At the optPBE-vdW level, Ag₃SO₄F (space group P-43m) shows a volume per atom of 14.5 Å³ per atom.
According to r2SCAN meta-GGA, VMn₂ (space group I4/mmm) has a DOS near EF (about ±0.2 eV) of 1.056 states/eV per atom and an average Fermi velocity of 3.321 10⁵ m/s.
According to r2SCAN meta-GGA, MgScPt (space group Cmcm) (biaxially strained by -1.5% in the (001) plane) has a volume per atom of 18.4 Å³ per atom.
According to r²SCAN+rVV10, magnesium orthovanadate (Mg₃V₂O₈) (space group Cmce) (biaxially strained by +1.5% in the (100) plane) has a volume per atom of 11.1 Å³ per atom.
At the HSE06 hybrid DFT level, InTiAl2Sb4 (space group I-4) (remark: doubtful) shows a calculated VBM–CBM gap of 1.02 eV.
According to HSE06 hybrid DFT, Cu2HgSiSe4 (space group I-42m) has a volume per atom of 22.8 Å³ per atom.
According to DFT (PBEsol), Pt₂Pd₂Mg (space group Immm) has a minimum optical phonon frequency ω_min at the Γ point (imaginary modes negative) of 66.72 cm^-1.
According to r²SCAN+rVV10, CaMnSi₂O₆ (space group R-3) (-3% [11-20] uniaxial strain) has a largest local magnetic moment (spin contribution) of 4.394 μ_B, a total energy per atom referenced to zero strain of 4.085 meV per atom and a uniaxial tensile stress (negative in compression) of -3.432 GPa.
According to HISS+SOC, Ti₃C₂ (space group C2/m) has a calculated VBM–CBM gap of 0.00 eV.
At the PET-OMat-S (machine-learned potential) level, VAg (space group P4/nmm) shows an E_form of 0.23 eV atom⁻¹.
According to r2SCAN meta-GGA, stannite-type Cu₂HgGeS₄ (shear strain of +1.12% between the [001] and [110] directions) has a minimum optical phonon frequency ω_min at the Γ point (imaginary modes negative) of 44.48 cm^-1.
According to WC, Rb₂HgSe (space group Fm-3m) has an E_form of -0.73 eV atom⁻¹.
At the DFT (PBEsol) level, Co₂Si₂Ge (space group P-3m1) shows an ab-plane ρ × λ of 19.36 10⁻¹⁶ Ω m², a (ρλ)_c of 27.56 10⁻¹⁶ Ω m², a polycrystalline Poisson's ratio ν (Hill average) of 0.330, a polycrystalline P-wave velocity of 6.488 km/s, an aggregate shear-wave velocity VS of 3.267 km/s and a Debye temperature ΘD from the average sound velocity of 473.0 K.
According to r2SCAN meta-GGA, Y₂Pd₂PBiO₂ (space group P4mm) has an E_form of -1.94 eV atom⁻¹.
At the DFT (PBEsol) level, LiCd₂AlSe₄ (space group I-42m) shows a Debye temperature ΘD from the average sound velocity of 210.7 K.
According to r²SCAN+D3(BJ), TaMo₃Se₇Te (space group P3m1) (remark: without LO-TO splitting) has a highest optical phonon frequency at Γ of 346 cm^-1.
According to HSE06 hybrid DFT, NaTlSe₂S (space group Cm) has a volume per atom of 29.5 Å³ per atom.
At the r2SCAN meta-GGA level, BaSr₂CdTe₄ (space group P2/m) shows a minimum optical phonon frequency ω_min at the Γ point (imaginary modes negative) of -39.58 cm^-1.
According to r²SCANh, Ga₅P₃As₂ (space group R3m) (at the lattice parameters of In₅P₃As₂) has a calculated min. direct gap of 0.235 eV. When GaP0.6As0.4 (alloy, F-43m) is measured, the smallest direct gap is 2.16 eV (polycrystal, 1e+17 carriers per cm³, 300 K, electroreflectance).
At the DFT (PBEsol) level, Cr5FeIr2N2 (space group I4/mmm) shows a volume per atom of 10.6 Å³ per atom.
According to HSE12, Sc₆Sn₂C (space group Fm-3m) has a minimum optical phonon frequency ω_min at the Γ point (imaginary modes negative) of 109.4 cm^-1.
At the PBEsol+D3(BJ) level, Ag₂GeS₂Te (space group Cmc2₁) (shear strain of +3% between the [010] and [001] directions) shows a total energy per atom referenced to zero strain of 0.895 meV per atom and a τ_shear of 0.397 GPa.
At the PET-MAD-S 1.6+D3(BJ) (machine-learned potential) level, SrCu2Te2 (space group I4/mmm) (+2.4% uniaxial strain along [100], other dimensions held) (remark: without LO-TO splitting) shows a highest optical phonon frequency at Γ of 146 cm^-1.
At the MS-B86bl level, Nb₃VGa₂C₂ (space group P3m1) shows a DOS near EF (about ±0.2 eV) of 0.472 states/eV per atom.
At the DD-r²SCANH level, ZnCdSn₂P₃As (space group P1) (+2% equibiaxial strain in (001), other strain components zero) shows a calculated VBM–CBM gap of 0.92 eV.
According to HSE06 hybrid DFT, La₂AsTe (space group R-3m) (biaxially strained by +0.5% in the (11-20) plane) has a calculated VBM–CBM gap of 0.00 eV.
According to LAK, HgMg₃Te₃Se (space group R3m) has a volume per atom of 33.5 Å³ per atom.
According to DFT-LDA, SrCa₂SiCl₂ (space group Immm) has a volume per atom of 25.1 Å³ per atom.
According to SevenNet-l3i5 (machine-learned potential), La₂PtAgZn₄ (space group Amm2) has a minimum optical phonon frequency ω_min at the Γ point (imaginary modes negative) of 39.70 cm^-1.
According to DFT-LDA, Mo₃SSe₄Te (space group Cm) (biaxially strained by -3.6% in the (100) plane) has a volume per atom of 19.4 Å³ per atom.
According to PET-MAD-S 1.6 (machine-learned potential), ZrTi3Zn4 (space group P4mm) has an E_form of -0.17 eV atom⁻¹.
According to r2SCAN meta-GGA, Cs₂SiH₆ (space group Fm-3m) has an orientationally averaged electronic relative permittivity εr,∞ of 2.942, a long-wavelength refractive index n∞ averaged over polarisation directions of 1.715 and a birefringence (ne − no) of 0.000.